Calculated properties

Q: What does AM05 give for cobalt palladium silicide (Co2Pd3Si10) (No. 139) (+1.6% biaxial (001) strain at constant perpendicular cell length)?
A: The near-Fermi-level density of states (DOS, window half-width ≈ 0.4 eV) is 0.274 states/eV per atom.

Task: estimate the PET-MAD-S 1.6 (machine-learned potential) result for ordered In0.25Ga0.25Al0.5Sb (No. 8).
Answer: formation energy -0.24 eV/atom